Computed values

When monoclinic K<sub>2</sub>CaCl<sub>4</sub> [C2/m] ((010) plane strained biaxially by -1%) is calculated with EV93, the mean electronic dielectric constant ε<sub>∞</sub> is 2.447 and the directionally averaged long-wavelength refractive index is 1.564. We ran PBEsol on CsKSb2SSe3 [P1] and found that its mean electronic dielectric constant ε<sub>∞</sub> is 5.841 and its directionally averaged long-wavelength refractive index is 2.417. When tetragonal ordered Sn<sub>0.5</sub>Ge<sub>0.5</sub>S<sub>2</sub> [I-4] is calculated with PBEsol, the mean electronic dielectric constant ε<sub>∞</sub> is 6.054, the directionally averaged long-wavelength refractive index is 2.460 and the refractive index difference n<sub>e</sub> − n<sub>o</sub> is 0.076. We ran PBEsol on monoclinic MgB<sub>2</sub>Se<sub>2</sub>S<sub>2</sub> [Cm] and found that its mean electronic dielectric constant ε<sub>∞</sub> is 6.376 and its directionally averaged long-wavelength refractive index is 2.525.